Computed values

formula & symmetry & functional & remark & formation energy [eV per atom] \\
\hline
Zn$_7$Ta & Fm-3m, No. 225 & PET-OMAD-S (machine-learned potential) & - & 0.0 \\
MgTaRh2 & Fm-3m & LAK & - & -0.6 \\
PbCu$_5$ & C2/m, No. 12 & PET-MAD-S 1.6 (machine-learned potential) & - & 0.2 \\
mu-Mo$_6$Fe$_7$ & - & r²SCAN & doubtful: it includes the strain energy of another functional's geometry & 0.2 \\
AlCu$_4$Lu$_5$ & P4/mmm, No. 123 & r²SCAN & - & -0.3 \\
MoGaO2 & R-3m & HSE06 & doubtful: it includes the strain energy of another functional's geometry & -1.3 \\
AlFeGe & P4$_2$/mmc, No. 131 & SevenNet-0 (machine-learned potential) & - & -0.3 \\
Al$_2$Ga$_2$AsSb$_3$ & C2, No. 5 & r²SCAN & - & -0.3 \\